DFT results

- aluminum nitride (AlN), Fe_i, neutral defect with 2 unpaired electrons, concentration 1 × 10²⁰ cm⁻³: r²SCAN + T-matrix and Boltzmann transport (remark: this method missed its lab check; leaves out scattering by the defect's spin or reorientation) κ_L (⊥ c, 300 K) 142 W/(m K), lattice contribution to the thermal conductivity in the c direction at 300 K 140 W/(m K)